DFT results

DFT (LDA) gives Br$_6$Cs$_2$Sn [Fm$\bar{3}$m, no. 225] (at the lattice parameters of Cs$_2$SnI$_6$) a calculated band gap of 1.5 eV.
SCAN predicts that LuO$_8$Ta$_2$Y [P2, no. 3] ((010) plane strained biaxially by -2.4%) has an electron effective mass of 1.74 electron masses.
DFT-PBE predicts that LuPd$_2$ [I4/mmm, no. 139] has a density of 11.52 g/cm³, a mean distance to the nearest neighbour of 2.902 Å, a lattice constant a of 3.512 Å, a lattice constant c of 9.064 Å and a mean distance from the Pd site to its 10 nearest neighbours of 2.931 Å.
rev-vdW-DF2 gives Te [Pm$\bar{3}$m, no. 221] (initialized in Pm-3m symmetry) a density of states within about 0.4 eV of the Fermi level of 0.597 states/eV per atom.
PBE+U predicts that Au$_3$EuIn$_3$ [Pmmn, no. 59] has a volume of 24 Å³ per atom.
DFT (LDA) predicts that IrO$_4$Ru [Cmmm, no. 65] has an elastic Debye temperature of 508.2 K.
DFT-PBE predicts that ScRuNi2O6 [R3] (remark: not the ground state; doubtful: the result may have an error that comes from the set-up or the analysis) has a mean distance from the Ni site to its first shell of neighbours of 2.029 Å.
DFT-PBE gives Co$_5$Ge$_6$PtZr [Cmm2, no. 35] a volume of 14 Å³ per atom.
DFT (LDA) predicts that Mo$_3$NbW$_2$ [C2/m, no. 12] ((001) plane strained biaxially by -0.8%) has a longest distance from Mo to its first shell of neighbours of 2.734 Å and a strain normal to the (001) plane of 0.646 %.
SCAN predicts that bct Sn [I4/mmm, no. 139] (-3.6% uniaxial strain parallel to [100]) has a density of states within about 0.2 eV of the Fermi level of 0.512 states/eV per atom, a mean Fermi velocity of 15.90 10⁵ m/s and a uniaxial stress, positive in tension of -1.357 GPa.
rVV10+U predicts that BaSrZrSnO6 [Pmmm] has a volume of 15 Å³ per atom.
DFT-PBE gives Al3PAs2 [I-4m2] a static dielectric constant of 11.